First-principles data

Ir$_2$MnHf in Fm$\bar{3}$m, cubic | hybrid DFT (HSE06) | DOS within ~0.2 eV of E$_F$: 0.124 states/eV per atom | spin polarization near E$_F$: 93.95 % | isotropic shear modulus μ (Hill approximation): 88.61 GPa | VRH-averaged elastic modulus E: 234.1 GPa | C11: 281.4 GPa | C12: 186.5 GPa